Within DFT-r2SCAN, Co3Al2Ge2 (No. 71) is found to have a D(E) averaged from about 0.2 eV below to about 0.2 eV above E_F of 0.413 states/eV per atom.
Within DFT-HSE06, CaY2F8 (No. 12) (remark: without LO-TO splitting) is found to have a highest phonon wavenumber at q = 0 (without LO–TO splitting) of 521 cm⁻¹.
LiGaSeS (I212121) (+0.75% biaxial strain in the (001) plane) was studied in DFT-r2SCAN, where its perpendicular strain ε_⊥ along the (001) normal equals -0.937 %.
Ta5Cr (C2/m) (-2% uniaxial strain along [001]) was studied in PET-OMat-S (machine-learned potential), where its strain energy per atom equals 2.778 meV per atom and its stress along the uniaxial loading direction (positive for tension) equals -2.577 GPa.
Within rVV10, Hf2SnS5Se (P3m1) (remark: without LO-TO splitting) is found to have a highest phonon wavenumber at q = 0 (without LO–TO splitting) of 334 cm⁻¹.
Within DFT-PBEsol, Ga2Al2N3Sb (P3m1) (at 5 GPa) is found to have a lowest optical phonon frequency at Γ (imaginary shown as negative) of 15.80 cm⁻¹.
YZrF6 (No. 225) was studied in SCAN (remark: doubtful: it includes the strain energy of another functional's geometry), where its formation energy from the elements equals -3.96 eV atom⁻¹.
K6O2Se (P-31m) was studied in DFT-HSE06, where its cell parameter a equals 6.973 Å, its unit-cell parameter c equals 6.906 Å, its ρ equals 1.974 g/cm3 and its mean NN distance equals 2.685 Å.
TaNbW10 (No. 2) was studied in DFT-r2SCAN, where its D(E) averaged from about 0.4 eV below to about 0.4 eV above E_F equals 0.365 states/eV per atom.
Cd3MgSe4 (No. 121) was studied in PET-OMAD-S (machine-learned potential), where its lowest optical phonon frequency at Γ (imaginary shown as negative) equals 42.79 cm⁻¹.
Within PET-OMAD-S (machine-learned potential), Ta2TiWSi4 (No. 25) (remark: without LO-TO splitting) is found to have a highest phonon wavenumber at q = 0 (without LO–TO splitting) of 422 cm⁻¹.
Within HSE12s, ZrNi2Si2 (No. 139) is found to have a computed VBM–CBM gap of 0.00 eV.
Within DFT-r2SCAN, Al2AsSb (No. 31) (at a pressure of 6 GPa) is found to have a mean atomic volume of 24.1 Å^3/atom.
NbPt (No. 38) (+1% [001] uniaxial strain, lateral dimensions fixed) was studied in SCAN+rVV10, where its D(E) averaged from about 0.2 eV below to about 0.2 eV above E_F equals 0.810 states/eV per atom, its strain energy per atom equals 1.465 meV per atom and its stress along the uniaxial loading direction (positive for tension) equals 3.226 GPa.
When unstrained WO3 (phase not stated) is measured, the band gap is 2.8 eV (indirect, approximate). Within DFT-HSE06, tetragonal WO3 (P4/ncc) (-1% biaxial strain in the (001) plane) is found to have a computed VBM–CBM gap of 2.32 eV.
rutile-type CrO2 was studied in vdW-DF-C09 (remark: not the ground state), where its D(E) averaged from about 0.2 eV below to about 0.2 eV above E_F equals 0.647 states/eV per atom and its highest spin moment of any atom equals 1.736 Bohr magnetons.
Within DFT (LDA), Ti2AuZn (No. 139) (remark: doubtful: it includes the strain energy of another functional's geometry) is found to have a formation energy from the elements of -0.35 eV atom⁻¹.
Sr2LaSbO6 (C2/m) was studied in DFT-HSE06, where its computed VBM–CBM gap equals 5.48 eV.
Within PET-OMat-S (machine-learned potential), WPt4Al3 (P4/mmm) is found to have a bulk modulus B_0 of 207 GPa.
W4Cu3 (No. 191) (constrained to the Nb4Cu3 lattice) was studied in DFT-r2SCAN, where its D(E) averaged from about 0.2 eV below to about 0.2 eV above E_F equals 0.843 states/eV per atom.
Within optB86b-vdW, Cu2CdGeSe2Te2 (No. 42) is found to have a D(E) averaged from about 0.2 eV below to about 0.2 eV above E_F of 0.065 states/eV per atom.
Within r2SCAN+rVV10, Pd4Pt2Ge3 (No. 38) (remark: doubtful: it includes the strain energy of another functional's geometry) is found to have a formation energy from the elements of -0.52 eV atom⁻¹.
SrAuGaN (No. 129) was studied in DFT-r2SCAN, where its formation energy from the elements equals -0.62 eV atom⁻¹.
LuNi4Al (No. 216) was studied in HSE12s (remark: without LO-TO splitting), where its highest phonon wavenumber at q = 0 (without LO–TO splitting) equals 349 cm⁻¹.